dimanganese nitride (space group Pnnm, orthorhombic) by BLYP → density of states N(E) averaged over approximately E<sub>F</sub> ± 0.2 eV 0.671 states/eV per atom, spin polarisation near the Fermi level -13.30 %, largest local magnetic moment (spin contribution) 1.949 μ_B; vs lab value: Mn2N (orthorhombic, Pbcn): ordered moment = 1.6 μB (for Mn, 120 K)
Y<sub>2</sub>CuTe (space group R3m, rhombohedral) by HSE06 hybrid DFT → density of states N(E) averaged over approximately E<sub>F</sub> ± 0.2 eV 0.649 states/eV per atom, mean magnitude of the group velocity on the Fermi surface 3.318 10⁵ m/s
Li<sub>5</sub>Se (space group P-62m, hexagonal) by HISS → density of states N(E) averaged over approximately E<sub>F</sub> ± 0.2 eV 0.319 states/eV per atom
Fe<sub>5</sub>Si (space group Cmmm, orthorhombic) by TM → density of states N(E) averaged over approximately E<sub>F</sub> ± 0.2 eV 0.798 states/eV per atom, spin polarisation near the Fermi level -16.50 %, largest local magnetic moment (spin contribution) 2.454 μ_B
L21 ScAg<sub>2</sub>In by HSE06 hybrid DFT → density of states N(E) averaged over approximately E<sub>F</sub> ± 0.2 eV 0.300 states/eV per atom, mean magnitude of the group velocity on the Fermi surface 7.603 10⁵ m/s
Cu<sub>2</sub>Al (space group C2/m, monoclinic), on the lattice of Ag2Al by GGA-PBEsol → density of states N(E) averaged over approximately E<sub>F</sub> ± 0.2 eV 0.338 states/eV per atom
BaAgGe3 (space group I4mm) by GGA-PBEsol → density of states N(E) averaged over approximately E<sub>F</sub> ± 0.2 eV 0.239 states/eV per atom
aluminium phosphide (space group I4/m, tetragonal), at 1 GPa by GGA-PBEsol → density of states N(E) averaged over approximately E<sub>F</sub> ± 0.2 eV 0.337 states/eV per atom
Ca<sub>2</sub>ZnSi (space group Amm2, orthorhombic) by HSE06 hybrid DFT → density of states N(E) averaged over approximately E<sub>F</sub> ± 0.2 eV 0.359 states/eV per atom, mean magnitude of the group velocity on the Fermi surface 4.791 10⁵ m/s
TaRh2 (space group Cmmm) by GGA-PBEsol → density of states N(E) averaged over approximately E<sub>F</sub> ± 0.2 eV 0.494 states/eV per atom
TaNi<sub>6</sub>Ga (space group P-6m2, hexagonal) by HSE06 hybrid DFT → density of states N(E) averaged over approximately E<sub>F</sub> ± 0.2 eV 0.302 states/eV per atom
Sc<sub>4</sub>B<sub>2</sub>SbTe (space group P-6m2, hexagonal) by GGA-PBEsol → density of states N(E) averaged over approximately E<sub>F</sub> ± 0.2 eV 0.774 states/eV per atom